1. Co1 Fe1 Ni2 (Pmm2, No. 25): DFT (PBEsol) lattice constant a 3.474 Å, lattice constant b 3.503 Å, lattice constant c 10.42 Å, density 9.118 g/cm³, mean distance to the nearest neighbour 2.447 Å, shortest distance from Co to its first shell of neighbours 2.434 Å
2. Ga1 N3 Y2 (I4/mmm, No. 139): DFT (PBEsol) bulk modulus 164 GPa